Calculated properties

We ran r2SCAN on N_O with added F near the a-Al2O3/a-InGaZnO4 interface (z = 2.5 Å into amorphous InGaZnO4, with z = 0 at interface 1) (remark: one site in one model; a metastable level in HSE06; the glass itself may hold the carrier; includes a wider rearrangement of the stack; the same calculation in HSE06 missed its lab check) and found that its trap energy E_T − E_V for the +1/0 transition, with respect to the a-InGaZnO4 valence band is 1.51 eV.
We ran HSE06 on an O vacancy–NH complex near the amorphous SiO2/amorphous InGaZnO4 interface (model 2) (z = 2.3 Å into amorphous InGaZnO4, with z = 0 at interface 1) (remark: one site in one model; the passivant doesn't stay bonded at the defect; includes a wider rearrangement of the stack; an unsure charge correction; this method missed its lab check) and found that its trap energy E_T − E_V for the +4/+3 transition, with respect to the a-InGaZnO4 valence band is 1.05 eV and its trap energy E_T − E_V for the +3/+2 transition, with respect to the a-InGaZnO4 valence band is 1.54 eV.